DFT results

3C-SiC(001)-2×1, otherwise covered with H, reaction SiH3* + H* → SiH2* + H2(g) (elimination from an adsorbed fragment; the group's H leaves with the other site's H) at the two atoms of one dimer (Si-SiH3 and Si-H), 1.52 nm² cell by r2SCAN+rVV10 (remark: not checked against measurements) → activation barrier 2.90 eV